DFT results

[r²SCAN+rVV10] α-cristobalite SiO2(101) with 4.9 single silanols per nm², band of the Hf-O stretch of OH bonded to Hf (mixed with the bend of OH bonded to Hf; the lower in wavenumber of 2 such; 2 modes per cell) at the reacting site before the step Hf-O-H* + ZrCl4 → Hf-O-ZrCl3* + HCl (earlier: HfCl4 binds at O-H and loses Cl as HCl, then H2O replaces the grafted group's Cl with OH, releasing HCl (three times)), 1.6 nm² cell (remark: not checked against measurements): infrared intensity (per cell, field normal to the surface) = 13 km/mol